Computed values

Task: estimate the r2SCAN+rVV10 result for LaLu<sub>3</sub>Cr<sub>4</sub>C<sub>2</sub>Si<sub>4</sub> in Amm2, orthorhombic.
Answer: mean atomic volume 15.9 A^3/atom

Task: estimate the GGA-PBEsol result for Co2SmB2 in I4/mmm.
Answer: mean atomic volume 12.2 A^3/atom

Task: estimate the r²SCAN result for a neutral Ni vacancy in NiO in Fm-3m (32-atom cell) (remark: not the ground state).
Answer: average nearest-neighbor outward relaxation at the defect site 0.179 Å and largest atomic shift in the host crystal 0.179 Å

Q: What does r²SCAN give for Fe substituting for Pd (12-fold site) in Pd7CuP2 in Fmmm (1 in 21)?
A: The lattice parameter along the a axis is 5.554 Å, the unit-cell parameter b is 5.560 Å, the unit cell dimension c is 19.07 Å, the ⟨d<sub>NN</sub>⟩ (dopant site, 12-fold coordination) is 2.740 Å and the volume change per atom is -0.329 %.